Task: estimate the DFT (PBE) result for L12 Pt3Zn in Pm-3m.
Answer: lattice parameter a 3.928 Å, crystallographic density D_x 17.82 g/cm³ and mean distance to the closest neighbouring atom 2.778 Å
In experiments on it, a = 3.893 Å (AuCu3 I type (L1_2)).

Task: estimate the DFT (PBEsol) result for Ba2HfO4 (barium hafnium oxide) in I4/mmm, #139 (pressure: 12 GPa).
Answer: cell volume per atom 15 A^3/atom

Q: What does PBEsol+D3 give for Sn3CGe2 in I-4m2, #119 (under biaxial strain of +2.25% in the (001) plane, other dimensions fixed)?
A: The calculated bandgap energy is 0.0 eV.

Q: What does PBE+D3 give for Mg3PAs in Pmm2, #25 ((001) biaxial strain, ε = +3%)?
A: The energy relative to the unstrained structure is 14.49 meV/atom and the avg. in-plane stress (+ = tension) is 3.187 GPa.